## A15 V3Au [No. 223], Mo-on-Au substitution (Mo_Au), 1 in 8
HSE06 results
substitution energy: -0.6 eV

## Ca2Pd3Ag [R-3m], neutral Ag vacancy, 24-atom cell, from the pure elements
vdW-DF3-opt2 results
remark: doubtful: it includes the strain energy of another functional's geometry
formation energy: 1.4 eV

## CdHg3ZnS5 [No. 8]
vdW-DF3-opt2 results
calculated gap between filled and empty levels: 0.000 eV

## DyCu4In [No. 216], Lu-on-Dy substitution (LuDy), 1 in 4
HSE06 results
remark: doubtful: the cells may be in different spin or electronic states, so their differences needn't come from the stated change
density of states within about 0.4 eV of the Fermi level: 0.160 states/eV per atom
spin polarisation near the Fermi level: -4.75 %
net spin moment of the cell: 15.05 μB
largest spin moment on one atom: 5.038 μB